First-principles data

According to DFT (r2SCAN), Ra2CaRuO6 (Fm-3m) has a ratio of absorption cross-section to particle volume for a small sphere suspended in water at wavelengths of 400 to 700 nm of 15 μm²/μm³ and a ratio of absorption cross-section to particle volume for a small sphere suspended in water at wavelengths of 700 to 1350 nm of 4.8 μm²/μm³. According to DFT (r2SCAN), yttrium copper zinc silicide (YCuZnSi2) (I-4m2, tetragonal) has an absorptive part of the interband relative permittivity at 3 eV of 17 and an absorptive part of the interband relative permittivity at 5 eV of 9.8. According to r²SCAN+U+rVV10, gallium titanium iodide (Ga2TiI8) (C2/m, monoclinic) has a volume per atom of 39.1 Å³/atom. At the r²SCAN+rVV10 level, cesium copper magnesium bromide (Cs2Cu2MgBr6) (C2/m, monoclinic) shows an energy separation between the two highest valence bands of 0.00 eV.